{"compound": "hafnium zirconate", "space_group": "P2_1, No. 4", "system": "Cu at an interstitial site, chemically ordered alloy, growth conditions giving the lowest formation energy, Δμ(Cu) = 0 eV with respect to elemental Cu", "method": "r2SCAN with HSE06 band edges", "remark": "a lower state may be missing; not checked against measurements", "formation energy at the VBM for charge state +3 [eV]": -2.41, "formation energy at the VBM for charge state +2 [eV]": -1.65, "formation energy at the VBM for charge state +1 [eV]": 0.42, "formation energy at the VBM for charge state 0 [eV]": 5.19, "formation energy at the VBM for charge state -1 [eV]": 9.38, "formation energy with the Fermi level at midgap [eV]": 3.27}
{"compound": "β-gallia", "space_group": "C2/m, No. 12", "system": "Sn on the Ga site, 4i lattice site bonded to 6 O, mean bond length 2.00 Å, best-case growth environment, elemental-referenced chemical potentials of 0 eV (Sn) and -1.01 eV (Ga)", "method": "r2SCAN with HSE06 band edges + a hydrogenic model with r2SCAN's band mass", "remark": "not checked against measurements", "formation energy at the VBM for charge state 0 [eV]": 1.22}
{"compound": "h-BN", "space_group": "P63/mmc", "system": "interstitial Ti, in the growth that favours it most, with chemical potentials relative to the elements of -1.98 eV for Ti", "method": "r2SCAN+rVV10 with HSE06 band edges", "remark": "a lower state may be missing; an unsure finite-size correction; not checked against measurements", "formation energy at the VBM for charge state +3 [eV]": 0.59, "formation energy at the VBM for charge state +2 [eV]": 0.18}
{"compound": "alpha-germanium monotelluride", "space_group": "R3m, No. 160", "system": "W on the Ge site, best-case growth conditions for incorporation, μ_W = -0.17 eV and μ_Ge = 0 eV with the elemental standard states as zero", "method": "r2SCAN+rVV10 with HSE06 band edges", "remark": "the defect may not keep this charge in a larger cell; not checked against measurements", "formation energy at the VBM for charge state +3 [eV]": 2.65, "formation energy at the VBM for charge state +2 [eV]": 2.29}
{"compound": "rutile stannic oxide", "system": "Sr on the Sn site, best-case growth conditions for incorporation, μ_Sr = -5.67 eV and μ_Sn = -3.41 eV with the elemental standard states as zero", "method": "r2SCAN with HSE06 band edges + a polaron self-interaction correction", "remark": "not checked against measurements", "formation energy at the VBM for charge state -1 [eV]": 6.95, "formation energy with the Fermi level at midgap [eV]": 5.52}
{"compound": "molybdenite (molybdenum(IV) sulfide)", "space_group": "P6_3/mmc, No. 194", "system": "N on the S site, best-case growth conditions for incorporation, μ_N = -1.03 eV and μ_S = -1.38 eV with the elemental standard states as zero", "method": "r2SCAN+rVV10 with HSE06 band edges", "remark": "not checked against measurements", "formation energy at the VBM for charge state 0 [eV]": 1.79, "formation energy at the VBM for charge state -1 [eV]": 1.94, "formation energy with the Fermi level at midgap [eV]": 1.20}
{"compound": "wurtzite AlN", "space_group": "P63mc", "system": "interstitial Mn, with the pure elements as reservoirs", "method": "HSE06", "remark": "a lower state may be missing; a hybrid suits this metal reservoir poorly; not checked against measurements", "formation energy at the VBM for charge state -1 [eV]": 12.79}
{"compound": "wurtzite ZnO", "space_group": "P63mc", "system": "Cl on O's site, in the growth that favours it most, with chemical potentials relative to the elements of -2.07 eV for Cl and -3.28 eV for O", "method": "r2SCAN with HSE06 band edges", "remark": "not converged with the cell's size; not checked against measurements", "formation energy at the VBM for charge state +1 [eV]": -1.76, "formation energy with the Fermi level at midgap [eV]": -0.49}
{"compound": "α-quartz germanium oxide", "space_group": "P3_121, No. 152", "system": "Al at an interstitial site, dopant-favourable growth limit, μ_Al − μ_Al(elemental) = -4.44 eV", "method": "r2SCAN with HSE06 band edges", "remark": "a lower state may be missing; not checked against measurements", "formation energy at the VBM for charge state +2 [eV]": -3.24, "formation energy at the VBM for charge state +1 [eV]": -0.62}
{"compound": "HfO2", "space_group": "Pca21", "system": "interstitial Ru, with the pure elements as reservoirs", "method": "HSE06", "remark": "a lower state may be missing; an unsure finite-size correction; a hybrid suits this metal reservoir poorly; not checked against measurements", "formation energy at the VBM for charge state +5 [eV]": -4.39}
{"compound": "GaAl7N8", "space_group": "Cm, No. 8", "system": "Zn on the Al site, ordered alloy, 2a site coordinated by 4 N at an average distance of 1.90 Å, under the growth conditions most favorable for this defect, Δμ_Zn = 0 eV and Δμ_Al = -2.23 eV relative to the elemental phases", "method": "r2SCAN with HSE06 band edges", "remark": "not checked against measurements", "formation energy at the VBM for charge state -1 [eV]": 3.73, "formation energy with the Fermi level at midgap [eV]": 1.12}
{"compound": "4H-carborundum", "system": "Mg on the Si site, Wyckoff site 2a, coordination number 4 with C ligands, mean distance 1.88 Å, optimal growth conditions for this dopant, elemental-referenced chemical potentials -0.01 eV (Mg) and -0.59 eV (Si)", "method": "r2SCAN with HSE06 band edges", "remark": "a lower state may be missing; not checked against measurements", "formation energy at the VBM for charge state -2 [eV]": 6.22, "formation energy with the Fermi level at midgap [eV]": 3.08}
{"compound": "IGZO", "space_group": "R3m, No. 160", "system": "Ir on the Zn site, best-case growth conditions for incorporation, μ_Ir = 0 eV and μ_Zn = -1.86 eV with the elemental standard states as zero", "method": "r2SCAN with HSE06 band edges", "remark": "an unsure finite-size correction; not checked against measurements", "formation energy at the VBM for charge state +3 [eV]": -3.11}
{"compound": "2H-WS2", "space_group": "P63/mmc", "system": "Sn on S's site, in the growth that favours it most, with chemical potentials relative to the elements of 0 eV for Sn and -1.37 eV for S", "method": "r2SCAN+rVV10 with HSE06 band edges", "remark": "not converged with the cell's size; not checked against measurements", "formation energy at the VBM for charge state +1 [eV]": 2.31, "formation energy at the VBM for charge state 0 [eV]": 2.38, "formation energy at the VBM for charge state -1 [eV]": 3.05, "formation energy at the VBM for charge state -2 [eV]": 4.18, "formation energy with the Fermi level at midgap [eV]": 2.26}
{"compound": "α-SnO", "space_group": "P4/nmm", "system": "Ta on Sn's site, in the growth that favours it most, with chemical potentials relative to the elements of -3.77 eV for Ta and 0 eV for Sn", "method": "r2SCAN+rVV10 with HSE06 band edges", "remark": "an unsure finite-size correction; not checked against measurements", "formation energy at the VBM for charge state +2 [eV]": 3.24, "formation energy at the VBM for charge state +1 [eV]": 3.40, "formation energy with the Fermi level at midgap [eV]": 3.51}
{"compound": "wurtzite BeO", "space_group": "P63mc", "system": "interstitial Mo, in the growth that favours it most, with chemical potentials relative to the elements of 0 eV for Mo", "method": "r2SCAN with HSE06 band edges", "remark": "a lower state may be missing; an unsure finite-size correction; not checked against measurements", "formation energy at the VBM for charge state +6 [eV]": -2.36, "formation energy at the VBM for charge state +3 [eV]": -0.45, "formation energy at the VBM for charge state +2 [eV]": 3.44, "formation energy at the VBM for charge state -3 [eV]": 39.42, "formation energy at the VBM for charge state -4 [eV]": 47.47}